## pristine anatase TiO2(101), C atom (bonded to 2 H and 2 C; one of 2 alike) of intact adsorbed BuSH, adsorbed at a surface density of 0.86 × 10¹⁴ per cm²
r²SCAN ΔSCF on r²SCAN+rVV10 geometries results
remark: its lab check passed, but had no case like this
BE(C 1s) relative to E_vac of the surface prior to adsorption (single-line experimental calibration): 290.21 eV

## hydroxylated monoclinic HfO2(-111), with 2.3 terminal OH and 2.3 bridging OH per nm², C atom (bonded to O and 3 C) of intact adsorbed tBuOH, coverage 0.76 per nm²
HSE06 ΔSCF on r²SCAN+rVV10 geometries results
remark: its lab check passed, but had no case like this
BE(C 1s) relative to E_vac of the surface prior to adsorption (single-line experimental calibration): 292.01 eV

## β-Si3N4(0001) with 6.0 NH2 and 6.0 NH per nm², C atom (in a molecule with no bond to the surface; bonded to 3 H and Hf) of intact adsorbed Hf(MeCp)2Me(OMe), coverage 0.67 per nm²
PBEsol ΔSCF on r²SCAN+rVV10 geometries results
remark: its lab check passed, but had no case like this
BE(C 1s) relative to E_vac of the surface prior to adsorption (single-line experimental calibration): 287.36 eV

## a-SiO2 with OH coverage of 4.1 nm⁻², C atom (in CH4Si; bonded to 3 H and Si) of the adsorbed product of the step O-H* + O-SiH2Me* → (O)2SiHMe* + H2 (earlier: SiH3Me binds at O-H and loses H as H2), adsorbed at a surface density of 0.69 × 10¹⁴ per cm²
HSE06 ΔSCF on r²SCAN+rVV10 geometries results
remark: its lab check passed, but had no case like this; one small patch, and a learned potential made the glass; the surface is metastable, as it has a lower form; the product may have lower forms
BE(C 1s) relative to E_vac of the surface prior to adsorption (single-line experimental calibration): 290.37 eV

## clean Mo(110), C atom (bonded to 2 H, C and Si) of intact adsorbed (3-aminopropyl)triethoxysilane, adsorbed at a surface density of 0.65 × 10¹⁴ per cm²
RPBE ΔSCF on r²SCAN+rVV10 geometries results
remark: its lab check passed, but had no case like this
BE(C 1s) relative to the Fermi edge with single-line experimental calibration: 284.81 eV

## hydroxylated bixbyite Y2O3(111), with 3.1 bridging OH per nm², C atom (in C5H7O2; bonded to 3 H and C; one of 2 alike) of reacted acetylacetone (enol) (split into C5H7O2 (on Y) and H (on O)), coverage 0.52 per nm²
PBEsol ΔSCF on r²SCAN+rVV10 geometries results
remark: its lab check passed, but had no case like this; other products may be lower
BE(C 1s) relative to E_vac of the surface prior to adsorption (single-line experimental calibration): 289.48 eV

## clean Cu(111), C atom (bonded to 3 H and N) of intact adsorbed HNEtMe, adsorbed at a surface density of 1.14 × 10¹⁴ per cm²
RPBE ΔSCF on r²SCAN+rVV10 geometries results
remark: its lab check passed, but had no case like this
BE(C 1s) relative to the Fermi edge with single-line experimental calibration: 285.81 eV

## a-Al2O3 with OH coverage of 7.2 nm⁻², C atom (bonded to 4 C; one of 2 alike) of intact adsorbed 2,2,6,6-tetramethyl-3,5-heptanedione (enol), adsorbed at a surface density of 0.45 × 10¹⁴ per cm²
PBEsol ΔSCF on r²SCAN+rVV10 geometries results
remark: its lab check passed, but had no case like this; one small patch, and a learned potential made the glass; the surface is metastable, as it has a lower form
BE(C 1s) relative to E_vac of the surface prior to adsorption (single-line experimental calibration): 290.85 eV

## clean GaAs(110), C atom (bonded to 3 H and C; 2.7 Å above the adsorbate-free surface's top heavy atom) of intact adsorbed AlEt3, adsorbed at a surface density of 0.74 × 10¹⁴ per cm²
r²SCAN ΔSCF on r²SCAN+rVV10 geometries results
remark: its lab check passed, but had no case like this; partly dissociated, with a bond stretched by over 18%
BE(C 1s) relative to E_vac of the surface prior to adsorption (single-line experimental calibration): 289.97 eV

## bare TiN(100), C atom (bonded to F, and to N and 2 Ti of the surface) of intact adsorbed CF, coverage 0.86 per nm²
PBEsol ΔSCF on r²SCAN+rVV10 geometries results
remark: its lab check passed, but had no case like this; at best metastable, as a reacted form is lower
BE(C 1s) relative to the Fermi edge with single-line experimental calibration: 285.12 eV

## a-InGaZnO4 with OH coverage of 6.9 nm⁻², C atom (bonded to H, 2 C and Pt) of intact adsorbed Pt(MeCp)Me3, adsorbed at a surface density of 0.86 × 10¹⁴ per cm²
r²SCAN ΔSCF on r²SCAN+rVV10 geometries results
remark: its lab check passed, but had no case like this; one small patch, and a learned potential made the glass; the surface is metastable, as it has a lower form; partly dissociated, with a bond stretched by over 18%; a bond of the surface opens
BE(C 1s) relative to E_vac of the surface prior to adsorption (single-line experimental calibration): 288.63 eV

## clean m-ZrO2(-111), C atom (in CF; bonded to F, and to O and Zr of the surface) of reacted CF2 (split into CF (on O and Zr) and F (on Zr)), adsorbed at a surface density of 0.75 × 10¹⁴ per cm²
r²SCAN ΔSCF on r²SCAN+rVV10 geometries results
remark: its lab check passed, but had no case like this; other products may be lower; less sure, as electrons probably drifted into a level that the hole pulls down
BE(C 1s) relative to E_vac of the surface prior to adsorption (single-line experimental calibration): 293.38 eV

## clean W(110), C atom (in C2H5N; bonded to 3 H and N) of the adsorbed product of the step NMe2* → MeN=CH2* + H* (earlier: NMe2 is adsorbed alone), adsorbed at a surface density of 0.88 × 10¹⁴ per cm²
r²SCAN ΔSCF on r²SCAN+rVV10 geometries results
remark: its lab check passed, but had no case like this; the product may have lower forms
BE(C 1s) relative to the Fermi edge with single-line experimental calibration: 285.41 eV

## bare Ge(100), with buckled dimers (p(2×2)), C atom (in C8H13Pt; bonded to H, 2 C and Pt; one of 4 alike) of reacted Pt(MeCp)Me3 (split into C8H13Pt (on Ge) and CH3 (on Ge)), coverage 0.78 per nm²
r²SCAN ΔSCF on r²SCAN+rVV10 geometries results
remark: its lab check passed, but had no case like this; other products may be lower
BE(C 1s) relative to E_vac of the surface prior to adsorption (single-line experimental calibration): 289.38 eV

## clean Ru(0001), C atom (bonded to 3 H and C, and to Ru of the surface) of intact adsorbed Ru(acac)3, adsorbed at a surface density of 0.63 × 10¹⁴ per cm²
r²SCAN ΔSCF on r²SCAN+rVV10 geometries results
remark: its lab check passed, but had no case like this; partly dissociated, with a bond stretched by over 18%
BE(C 1s) relative to the Fermi edge with single-line experimental calibration: 284.92 eV

## dimerized Si(100) (2×1) fully covered by OH/H pairs, one per dimer, with the OH groups in line along one side of the row, C atom (bonded to 3 H and N; one of 4 alike) of intact adsorbed Hf(NEtMe)4, adsorbed at a surface density of 0.42 × 10¹⁴ per cm²
r²SCAN ΔSCF on r²SCAN+rVV10 geometries results
remark: its lab check passed, but had no case like this; the surface is metastable, as it has a lower form; at best metastable, as a reacted form is lower
BE(C 1s) relative to E_vac of the surface prior to adsorption (single-line experimental calibration): 289.78 eV

## Pt(111), with a quarter layer of O in fcc hollows (2×2), C atom (in C9H9O3Ru; bonded to 2 H and C, and to Pt of the surface) of the adsorbed product of the step Ru(dmbd)(CO)3 → C9H9O3Ru* + H* (Ru(dmbd)(CO)3 dissociates at a C-H bond of one of the diene's methyls; dmbd = 2,3-dimethylbutadiene), coverage 0.94 per nm²
RPBE ΔSCF on r²SCAN+rVV10 geometries results
remark: its lab check passed, but had no case like this; the program warned about the relaxation's electronic state; the product may have lower forms
BE(C 1s) relative to the Fermi edge with single-line experimental calibration: 283.29 eV

## bare Cu2O(111), C atom (in C13H17HfO; bonded to 3 H and O) of reacted Hf(MeCp)2Me(OMe) (split into C13H17HfO (on O) and CH3 (on Cu)), coverage 0.81 per nm²
HSE06 ΔSCF on r²SCAN+rVV10 geometries results
remark: its lab check passed, but had no case like this; another termination may be more stable; the surface is metastable, as it has a lower form; includes a rearrangement of the slab; other products may be lower
BE(C 1s) relative to E_vac of the surface prior to adsorption (single-line experimental calibration): 291.45 eV

## clean β-Ga2O3(010) surface, C atom (bonded to 2 H, C and S) of intact adsorbed EtSH, adsorbed at a surface density of 0.73 × 10¹⁴ per cm²
r²SCAN ΔSCF on r²SCAN+rVV10 geometries results
remark: its lab check passed, but had no case like this; the surface is metastable, as it has a lower form; at best metastable, as a reacted form is lower
BE(C 1s) relative to E_vac of the surface prior to adsorption (single-line experimental calibration): 291.72 eV

## bare Rh(111), C atom (in C2H5; bonded to 3 H and C; one of 2 alike) of the adsorbed product of the step ZnEt* → Zn* + Et* (earlier: ZnEt2 dissociates at its bond to Et), coverage 1.01 per nm²
RPBE ΔSCF on r²SCAN+rVV10 geometries results
remark: its lab check passed, but had no case like this; the product may have lower forms
BE(C 1s) relative to the Fermi edge with single-line experimental calibration: 283.89 eV

## clean GaN(10-10), C atom (bonded to H, 2 C and Ru; C-C 1.42 to 1.43 Å, C-Ru 2.13 Å; one of 7 alike) of intact adsorbed RuCp2, adsorbed at a surface density of 1.01 × 10¹⁴ per cm²
r²SCAN ΔSCF on r²SCAN+rVV10 geometries results
remark: its lab check passed, but had no case like this; partly dissociated, with a bond stretched by over 18%
BE(C 1s) relative to E_vac of the surface prior to adsorption (single-line experimental calibration): 289.77 eV

## clean Ta(110), C atom (bonded to H, 2 C and O) of intact adsorbed iPrOH, adsorbed at a surface density of 0.81 × 10¹⁴ per cm²
r²SCAN ΔSCF on r²SCAN+rVV10 geometries results
remark: at best metastable, as a reacted form is lower
BE(C 1s) relative to the Fermi edge with single-line experimental calibration: 286.68 eV

## clean Al(111), C atom (in C12H10Co2O6; bonded to 3 H and C; one of 3 alike) of reacted dicobalt hexacarbonyl tert-butylacetylene (rearranged), adsorbed at a surface density of 0.91 × 10¹⁴ per cm²
RPBE ΔSCF on r²SCAN+rVV10 geometries results
remark: its lab check passed, but had no case like this; other products may be lower; the hole is probably overscreened in this small cell; a charge-transfer final state, so the main line may lie higher
BE(C 1s) relative to the Fermi edge with single-line experimental calibration: 285.23 eV

## clean Ti(0001), C atom (bonded to 6 Ti of the surface) of reacted Mo(CO)6 (split into C4MoO4 (on Ti), C (on Ti), O (on Ti) and CO (on Ti)), adsorbed at a surface density of 0.84 × 10¹⁴ per cm²
r²SCAN ΔSCF on r²SCAN+rVV10 geometries results
remark: its lab check passed, but had no case like this; other products may be lower
BE(C 1s) relative to the Fermi edge with single-line experimental calibration: 281.80 eV

## bare wurtzite ZnO(10-10), C atom (in C6H14N; bonded to H, N and 2 C; one of 2 alike) of the adsorbed product of the step SiH3* → SiH2* + H* (earlier: SiH3(NiPr2) dissociates at its bond to NiPr2), coverage 0.75 per nm²
PBEsol ΔSCF on r²SCAN+rVV10 geometries results
remark: its lab check passed, but had no case like this; the product may have lower forms
BE(C 1s) relative to E_vac of the surface prior to adsorption (single-line experimental calibration): 290.13 eV

## Si0.5Ge0.5(100) surface with OH bound to the Si atom and H to the Ge atom of each dimer, on alternating sides of the row, C atom (in C3H9Si; bonded to 3 H and Si; one of 3 alike) of reacted SiHMe3 (split into C3H10OSi (with OH from the slab, with no bond to the surface) and H (on Si)), adsorbed at a surface density of 0.82 × 10¹⁴ per cm²
PBEsol ΔSCF on r²SCAN+rVV10 geometries results
remark: its lab check passed, but had no case like this; one random arrangement of the alloy; other products may be lower
BE(C 1s) relative to E_vac of the surface prior to adsorption (single-line experimental calibration): 288.71 eV

## distorted form of the adsorbate-free c-TaN(100) surface, C atom (bonded to H and 3 F) of intact adsorbed CHF3, adsorbed at a surface density of 0.65 × 10¹⁴ per cm²
r²SCAN ΔSCF on r²SCAN+rVV10 geometries results
remark: its lab check passed, but had no case like this; the thin slab distorts; the surface is metastable, as it has a lower form; the slab is probably too thin, so it may be 0.4 eV off
BE(C 1s) relative to the Fermi edge with single-line experimental calibration: 293.08 eV

## (10-10)-oriented AlN whose outermost Al atoms each carry one NH2 and whose outermost N atoms each carry one H, C atom (in C2H3O2, which has no bond to the surface; bonded to 3 H and C) of reacted acetic acid (split into C2H3O2 (with no bond to the surface) and H (on N)), adsorbed at a surface density of 1.08 × 10¹⁴ per cm²
r²SCAN ΔSCF on r²SCAN+rVV10 geometries results
remark: its lab check passed, but had no case like this; other products may be lower
BE(C 1s) relative to E_vac of the surface prior to adsorption (single-line experimental calibration): 289.15 eV

## clean MgO(100), C atom (bonded to 2 H, C and Ga; one of 3 alike) of intact adsorbed GaEt3, adsorbed at a surface density of 0.71 × 10¹⁴ per cm²
HSE06 ΔSCF on r²SCAN+rVV10 geometries results
remark: its lab check passed, but had no case like this
BE(C 1s) relative to E_vac of the surface prior to adsorption (single-line experimental calibration): 287.99 eV